First-principles data

With TASK, we obtain for C7H6N4Te (P-1, no. 2) (remark: doubtful) a hole mass (harmonic mean over directions) of 2.885 m_e.

Calculations on Ca3TiAl2O9 (P-3m1) with LDA (remark: doubtful: it includes the strain energy of another functional's geometry) yield an energy of formation of -3.18 eV per atom.

With LDA, we obtain for Pt7Sb (Fm-3m, no. 225) (remark: doubtful: it includes the strain energy of another functional's geometry) an energy of formation of -0.07 eV per atom.

With PET-OMat-S (machine-learned potential), we obtain for MoCr2AlC2 (P63/mmc, no. 194) a volume of 11.2 Å³ per atom.

Calculations on Sn2GeSi5 (Cmm2) with LDA yield an energy of formation of 0.10 eV per atom.

Calculations on La2Pd4Al3Si (P-4m2, no. 115) (ε_biax = +1.6% in the (100) plane) with PBEsol yield an energy relative to the unstrained cell of 4.822 meV/atom and a mean in-plane stress, positive in tension of 2.615 GPa.

With LDA, we obtain for Ti2W2Cu3 (P3m1, no. 156) a density of states within about 0.2 eV of the Fermi level of 0.813 states/eV per atom.

With N12, we obtain for HfCoGe (Pnma, no. 62) (remark: doubtful: it includes the strain energy of another functional's geometry) an energy of formation of -0.86 eV per atom.